Q: What does MACE-MPA-0 (machine-learned potential) give for Hf2Ni2AlAs (space group I-42d) (+2% uniaxial strain along [001], other dimensions held)?
A: The strain energy is 4.412 meV atom⁻¹ and the applied uniaxial stress (σ > 0 for tension) is 4.080 GPa.